First-principles data

Task: estimate the HSE06 + spin-orbit coupling result for P2S3Se3Sn in R3.
Answer: undoped thermopower at 900 K with ∇T along a -155 μV/K and intrinsic S_cc(900 K) -826 μV/K